First-principles data

crystal; system; functional; remark; result
solid Nd(ptac)3(bipy); molecular crystal, space group P-1, 2 formula units per primitive cell; PBE0-D4//rev-vdW-DF2; the same calculation in rev-vdW-DF2 missed its lab check on differences between like compounds; "static sublimation energy (no vibrations) 186.5 kJ/mol; sublimation enthalpy at 298 K (estimated as the static energy minus 2RT) 181.6 kJ/mol; D4 dispersion part of the static sublimation energy 189.9 kJ/mol"
solid Ce(C13H32N3Si2)(hmds)2 (C13H32N3Si2 has SMILES CC(C)N=C([N-]C(C)C)N([Si](C)(C)C)[Si](C)(C)C); molecular solid, space group: P21/c, formula units per primitive cell: 4; PBE0-D4//rev-vdW-DF2; the same calculation in rev-vdW-DF2 missed its lab check on differences between like compounds; "static sublimation energy (no vibrations) 136.8 kJ/mol; sublimation enthalpy at 298 K (estimated as the static energy minus 2RT) 131.9 kJ/mol; D4 dispersion part of the static sublimation energy 176.1 kJ/mol"
sublimation Co2(C8H17N2)4(s) → Co2(C8H17N2)4(g) (C8H17N2 has SMILES CC[N-]C(C)=NC(C)(C)C); molecular solid, space group: P21/c, formula units per primitive cell: 4; rev-vdW-DF2; "this method missed its lab check on differences between like compounds; this functional's sublimation energies depend on the pseudopotentials"; "static sublimation energy (no vibrations) 177.6 kJ/mol; sublimation enthalpy at 298 K (estimated as the static energy minus 2RT) 172.6 kJ/mol; energy to separate the crystal into unrelaxed molecules 188.5 kJ/mol; energy change of a free molecule on relaxing from its shape in the crystal -10.9 kJ/mol"
sublimation V2(OiPr)8(s) → V2(OiPr)8(g); P-1 phase, molecular solid, 1 formula unit in each primitive cell; r²SCAN+rVV10//rev-vdW-DF2; the same calculation in rev-vdW-DF2 missed its lab check on differences between like compounds; "static sublimation energy (no vibrations) 150.4 kJ/mol; sublimation enthalpy at 298 K 147.9 kJ/mol"
solid Y(C5H4SiMe3)3 (C5H4SiMe3 has SMILES C[Si](C)(C)c1cc[cH-]c1); molecular crystal, space group Pbca, 8 formula units per primitive cell; r²SCAN-D4//rev-vdW-DF2; the same calculation in rev-vdW-DF2 missed its lab check on differences between like compounds; "static sublimation energy (no vibrations) 132.7 kJ/mol; sublimation enthalpy at 298 K (estimated as the static energy minus 2RT) 127.7 kJ/mol; D4 dispersion part of the static sublimation energy 96.6 kJ/mol"
solid Hf(C17H29)(C7H7) (C17H29 has SMILES CC(C)(C)c1cc(C(C)(C)C)[c-](C(C)(C)C)c1, C7H7 has SMILES C1=CC=C[CH-]C=C1); molecular crystal, space group P21/c, 4 formula units per primitive cell, hypothetical packing copied from the Zr analogue; r²SCAN+rVV10//rev-vdW-DF2; the same calculation in rev-vdW-DF2 missed its lab check on differences between like compounds; "static sublimation energy (no vibrations) 138.4 kJ/mol; sublimation enthalpy at 298 K (estimated as the static energy minus 2RT) 133.4 kJ/mol"
solid Fe(C8H10O4)(CO)3 (C8H10O4 has SMILES C=C(C(=C)C(=O)OC)C(=O)OC); molecular crystal, space group P21/c, 4 formula units per primitive cell; PBE0-D4//rev-vdW-DF2; the same calculation in rev-vdW-DF2 missed its lab check on differences between like compounds; "static sublimation energy (no vibrations) 101.3 kJ/mol; sublimation enthalpy at 298 K 95.2 kJ/mol; D4 dispersion part of the static sublimation energy 94.6 kJ/mol"
the sublimation 2 CdI2(s) → Cd2I4(g); layered structure, space group P3m1, 13 formula units per primitive cell; PBE0-D4//rev-vdW-DF2; the same calculation in rev-vdW-DF2 missed its lab check on differences between like compounds; "static sublimation energy (no vibrations) 236.9 kJ/mol; sublimation enthalpy at 298 K (estimated as the static energy minus 2RT) 232.0 kJ/mol"